{"formula": "thermal ALD of RuSi on Ru/Si-terminated CsCl-type RuSi(110) from Ru(acac)3, then SiHCl3, then H2", "case": "doses: 10 Pa for 2 s then 100 Pa for 10 s then 100 Pa for 10 s, with 5 s purges, acac: acetylacetonate", "xc": "a mean-field microkinetic model on optB88-vdW//rev-vdW-DF2 (worse than guessing on published processes)", "remark": "this model missed its lab check; the model has no sink for the precursor's carbon, so any that stays limits growth; some by-products' volatility is assumed; saturation is unsure, as dense layers rebuild the surface; no growth of RuSi, with solid SiO2 favoured; that may be false, as this functional puts deposition too far uphill; the amount may depend on the film's assumed reach", "net per-cycle Ru growth at 300 °C [atoms/nm²]": 0.0097, "net per-cycle Si growth at 300 °C [atoms/nm²]": 0.011}
{"formula": "BHF2 adsorbed on Mo(110)", "xc": "optB88-vdW//rev-vdW-DF2", "remark": "the same calculation in rev-vdW-DF2 missed its lab check on binding energies", "adsorption Gibbs free energy ΔG_ads(T, p) at T = 200 °C and p = 10 Pa, harmonic approximation [eV]": 0.11, "adsorption Gibbs free energy ΔG_ads(T, p) at T = 300 °C and p = 10 Pa, harmonic approximation [eV]": 0.36, "adsorption Gibbs free energy ΔG_ads(T, p) at T = 400 °C and p = 10 Pa, harmonic approximation [eV]": 0.62}